compound & system & functional & remark & result \\
\hline
centrosymmetric tetragonal P42/nmc HfO₂ with S on 1.56% of the anion positions & Hf₃₂O₆₃S periodic cell, no epitaxial constraint, relaxed lattice & DFT-LDA & the same calculation in r2SCAN+rVV10 missed its lab check; the tetragonal cell is distorted, and is tetragonal only on average; the cell is held, and may deform if free; functionals disagree widely & orientationally averaged static dielectric constant, clamped cell 30.8; smallest principal value of εr^S (static) 19.6; intermediate principal value of the clamped static dielectric tensor 35.1; highest principal component of the static clamped-strain permittivity 37.7 \\
Tb-doped m-ZrO₂ (P21/c), 12.5 cat% Tb, with 3.12% compensating O vacancies & zero external stress, random alloy modelled by one Zr₂₈Tb₄O₆₂ SQS & r2SCAN+rVV10 & - & orientationally averaged static dielectric constant, clamped cell 19.5; smallest principal value of εr^S (static) 16.7; intermediate principal value of the clamped static dielectric tensor 20.1; highest principal component of the static clamped-strain permittivity 21.7 \\
monoclinic (P21/c) HfO2 with Sc on 3.12% of the cation sites and P on 3.12% of the cation sites & stress-free, one quasi-random Hf30ScPO64 cell & HSE06 hybrid DFT & - & orientationally averaged static dielectric constant, clamped cell 16.7; smallest principal value of εr^S (static) 14.6; intermediate principal value of the clamped static dielectric tensor 17.0; highest principal component of the static clamped-strain permittivity 18.5 \\
polar orthorhombic (Pca21) Hf₀.₂₅Zr₀.₇₅O₂ with Ti on 3.12% of the cation sites & zero external stress, random alloy modelled by one Zr₂₄Hf₇TiO₆₄ SQS & r2SCAN+rVV10 & - & orientationally averaged static dielectric constant, clamped cell 25.3; κ along the long axis a (static, fixed strain) 21.6; b-axis static k value at fixed strain 27.3; static dielectric constant along the polar c axis at fixed strain 26.9 \\
tin-doped tetragonal-phase ZrO₂ (P42/nmc), doping level 6.25% of cation sites & -2% biaxial strain relative to the polar phase's (111) plane, lowest-energy orientation for this phase, one Zr₃₀Sn₂O₆₄ SQS cell & DFT-LDA & the same calculation in r2SCAN+rVV10 missed its lab check; functionals disagree widely & orientationally averaged static dielectric constant, clamped cell 44.2; clamped out-of-plane static dielectric constant, with the fourfold axis tilted about 55° from the normal 59.9; smallest principal value of εr^S (static) 21.0; intermediate principal value of the clamped static dielectric tensor 36.3; highest principal component of the static clamped-strain permittivity 75.3 \\
tetragonal P42/nmc phase of Hf₀.₅Zr₀.₅O₂ with Ca on 3.12% of the cation sublattice, 1.56% of O sites vacant for charge compensation and a further 1.56% vacant without compensation & zero external stress, random alloy modelled by one Zr₁₆Hf₁₅CaO₆₂ SQS & r2SCAN+rVV10 & this method missed its lab check; functionals disagree widely & orientationally averaged static dielectric constant, clamped cell 56.1; smallest principal value of εr^S (static) 19.9; intermediate principal value of the clamped static dielectric tensor 61.0; highest principal component of the static clamped-strain permittivity 87.5 \\
vacancy-compensated Y-doped Pca2₁ HfO₂, Y on 12.5% of cation sites and vacancies on 3.12% of O sites & (001) epitaxial film, +2% biaxial strain, alloy modeled by one Hf₂₈Y₄O₆₂ SQS & r2SCAN+rVV10 & not checked against measurements & orientationally averaged static dielectric constant, clamped cell 23.6; εzz^S (static, z along the film normal) 25.5; orientationally averaged ε∞ 4.57; κ along the long axis a (static, fixed strain) 20.1; b-axis static k value at fixed strain 25.1; static dielectric constant along the polar c axis at fixed strain 25.5 \\
perovskite CaTiO₃:K,Ta with 1 K_Ca and 1 Ta_Ti per 8 formula units & single stress-free SQS, space group P1, pseudocubic axes a ≤ b ≤ c, single-domain response at 0 K and constant strain & DFT-LDA & the same calculation in r2SCAN+rVV10 missed its lab check; the perovskite cell's tilts and polarity may come from its cation order; the cell is polar, so this may be a frozen ferroelectric's response; r2SCAN+rVV10 overestimates undoped CaTiO3's permittivity & isotropic average of the static dielectric tensor 216; static relative permittivity along the a axis 160; static dielectric constant along b 383; zero-frequency relative permittivity for E ∥ c 105 \\
Nb-alloyed KTaO₃ perovskite with 6 Nb on the Ta sublattice per 8 formula units & single SQS supercell, relaxed to zero stress, Cm symmetry, pseudocubic lattice with a ≤ b ≤ c, monodomain at 0 K, strain clamped & r2SCAN+rVV10 with PBEsol's Born charges and ε∞ & this method missed its lab check; functionals disagree over twofold along one direction; the cell is polar, so this may be a frozen ferroelectric's response; one mode may be slightly unstable; the soft mode is very sensitive to the pseudopotentials & isotropic average of the static dielectric tensor 67.0; static relative permittivity along the a axis 72.4; static dielectric constant along b 72.4; zero-frequency relative permittivity for E ∥ c 56.1 \\
N-doped monoclinic Hf₀.₅Zr₀.₅O₂ (P21/c) with N on 3.12% of anion sites and charge-compensating vacancies on 1.56% of O sites & 0% biaxial strain relative to the polar phase's (111) plane, lowest-energy orientation for this phase, one Hf₁₆Zr₁₆O₆₁N₂ SQS cell & DFT (PBEsol) & not checked against measurements; the monoclinic phase is strongly distorted & orientationally averaged static dielectric constant, clamped cell 25.3; εzz(0) at fixed strain, z along the film normal, long axis ≈55° and twofold axis ≈55° from z, z within its acute angle 21.8; orientationally averaged ε∞ 5.21; smallest principal value of εr^S (static) 17.6; intermediate principal value of the clamped static dielectric tensor 24.3; highest principal component of the static clamped-strain permittivity 34.1 \\
Al-Mo co-doped m-HfO₂ (P21/c), 6.25 cat% Al and 3.12 cat% Mo & zero external stress, random alloy modelled by one Hf₂₉Al₂MoO₆₄ SQS & r2SCAN meta-GGA & - & orientationally averaged static dielectric constant, clamped cell 18.4; smallest principal value of εr^S (static) 15.1; intermediate principal value of the clamped static dielectric tensor 19.0; highest principal component of the static clamped-strain permittivity 21.2 \\
La-W co-doped m-ZrO₂ (P21/c), 12.5 cat% La and 6.25 cat% W & zero external stress, random alloy modelled by one Zr₂₆La₄W₂O₆₄ SQS & DFT-LDA & the monoclinic phase is strongly distorted & orientationally averaged static dielectric constant, clamped cell 25.3; smallest principal value of εr^S (static) 19.8; intermediate principal value of the clamped static dielectric tensor 25.7; highest principal component of the static clamped-strain permittivity 30.3 \\